Simulation summary

We ran PET-OMat-S (machine-learned potential) on TiCo2Si2 (space group I4/mmm) and found that its lowest q = 0 optical phonon frequency ν_opt (minus sign if imaginary) is 156.0 1/cm.

When Ga5N3PAs (space group R3m) is calculated with rMS-RPBEl (remark: doubtful: it includes the strain energy of another functional's geometry), the E_form is -0.1 eV/atom.

When HfCrCN (space group P21/c) is calculated with AM05, the theoretical band gap is 0.0 eV.

When Zn2HgSnTe2Se2 (space group P1) is calculated with r2SCAN, the CBM effective mass is 0.46 m_e.

When Rb2GeBr2I2 (space group I4/mmm) is calculated with LDA (VWN), the CBM effective mass is 0.19 m_e.

We ran PBEsol on Ni9CoFeMn (space group P4mm) and found that its electronic density of states near the Fermi level (within about 0.4 eV) is 1.077 states/eV per atom, its spin polarization near the Fermi level is -49.67 % and its largest on-site spin moment is 3.219 μ_B.

We ran HSE06 on CuCo2Mo (space group I4/mmm) and found that its volume per atom is 11 Å³ per atom.

When C5Cl8F4N2O (space group C2/c) is calculated with rVV10, the CBM effective mass is 2.00 m_e.

We ran MACE-MPA-0 (machine-learned potential) on wurtz-stannite HgAg2GeS4 and found that its compression modulus is 50 GPa.

When Al3Ga5As8 (space group Cm) (8 GPa) is calculated with PET-OMat-S (machine-learned potential), the volume per atom is 21 Å³ per atom.

We ran HSE06 on Cu2Pt3Ba (space group P6/mmm) (+1.2% uniaxial deformation along [0001]) and found that its theoretical band gap is 0.0 eV.

When WZrCaO6 (space group P312) is calculated with DD-r2SCANH, the theoretical minimum vertical band gap is 5.854 eV.

When Mo2V7 (space group C2/m) (ε_biax = +1.5% in the (100) plane) is calculated with r2SCAN, the electronic density of states near the Fermi level (within about 0.2 eV) is 1.310 states/eV per atom, the strain energy per atom is 6.129 meV/atom and the mean biaxial stress (tension positive) is 4.585 GPa.

When CuAu7 (space group Cmmm) is calculated with PBEsol, the volume per atom is 16 Å³ per atom.

We ran HSE06 on RhBaO6Br (space group P312) and found that its theoretical minimum vertical band gap is 2.090 eV.

When Nb2WS4Se2 (space group P3m1) (ε_biax = +1.5% in the (0001) plane) is calculated with rev-vdW-DF2, the volume per atom is 21 Å³ per atom.

When ZnHg2SSe2 (space group P3m1) (at 6 GPa) is calculated with HSE12s, the electronic density of states near the Fermi level (within about 0.2 eV) is 0.268 states/eV per atom.

When EuPt (space group P63/mmc) is calculated with r2SCAN, the lowest q = 0 optical phonon frequency ν_opt (minus sign if imaginary) is 81.15 1/cm.

We ran MACE-MPA-0 (machine-learned potential) on BiTaSrO6 (space group P312) and found that its lowest q = 0 optical phonon frequency ν_opt (minus sign if imaginary) is 57.42 1/cm.

We ran r2SCAN+D3(BJ) on RhSeSO8 (space group Cm) and found that its largest on-site spin moment is 0.575 μ_B.

When BiAg3O4 (space group P-43m) is calculated with WC, the electronic density of states near the Fermi level (within about 0.2 eV) is 0.671 states/eV per atom.

We ran TM on InSr8N4 (space group R-3m) (remark: doubtful: the average over energy may be far from the value at the Fermi level itself, and can even change the other way) and found that its electronic density of states near the Fermi level (within about 0.4 eV) is 0.449 states/eV per atom.

We ran LDA on Co2Pt2Ni3 (space group C2/m) (+2.4% uniaxial strain along [010], other dimensions held) and found that its electronic density of states near the Fermi level (within about 0.2 eV) is 1.186 states/eV per atom, its spin polarization near the Fermi level is -63.34 % and its largest on-site spin moment is 1.729 μ_B.

When ZnAu5Ag4 (space group P2/m) (+0.5% uniaxial deformation along [100]) is calculated with HSE03+SOC, the electronic density of states near the Fermi level (within about 0.2 eV) is 0.257 states/eV per atom.